Calculated properties

We ran PBEsol+D3(BJ) on C4H8N12Se6 (space group P21/c, No. 14) and found that its calculated energy band gap is 0.00 eV.
We ran DFT (PBEsol) on Ta3MoSi2 (space group Fmm2, No. 42) and found that its volume per atom is 15.4 Å3/atom.
When ordered In2Si0.5Ge0.5S5 (space group P1, No. 1) is calculated with DFT (r2SCAN) (remark: doubtful), the harmonic mean of the directional hole effective masses is 0.953 m0.
When ZrSnO4 (space group Pmm2, No. 25) is calculated with DFT (r2SCAN), the total energy with respect to the I41md-ordered phase is -11.82 meV atom⁻¹.
We ran PET-MAD-S 1.6+D3(BJ) (machine-learned potential) on Rb3KCu2Sb2 (space group Pm) (remark: doubtful: it relaxed to a cell whose proportions differ from the given one's by over 8%) and found that its volume per atom is 33.8 Å3/atom.
When Hg4Cu3 (space group I4/mmm, No. 139) is calculated with DFT (r2SCAN), the density of states within about 0.2 eV of the Fermi energy is 0.289 states/eV per atom, the elastic stiffness coefficient c11 is 80.09 GPa, the elastic stiffness coefficient c12 is 82.22 GPa, the elastic stiffness coefficient c13 is 68.80 GPa, the elastic stiffness coefficient c33 is 68.77 GPa and the elastic stiffness coefficient c44 is -17.15 GPa.
We ran DFT (PBEsol) on NbCd3 (space group Pm-3m, No. 221) and found that its density of states within about 0.2 eV of the Fermi energy is 0.425 states/eV per atom, its average band velocity magnitude at EF is 4.758 10⁵ m/s, its Hill-averaged shear modulus GH is 55.50 GPa, its isotropic Young's modulus in the Voigt–Reuss–Hill (VRH) scheme is 142.9 GPa, its elastic stiffness coefficient c11 is 162.1 GPa and its elastic stiffness coefficient c12 is 86.72 GPa.
When Ga2BPAs2 (space group Imm2, No. 44) ((001) in-plane biaxial strain of +1%) is calculated with r2SCAN+D3(BJ), the harmonic mean of the directional hole effective masses is 0.191 m0, the energy relative to the unstrained structure is 1.959 meV atom⁻¹ and the mean in-plane normal stress in the tension-positive convention is 1.698 GPa.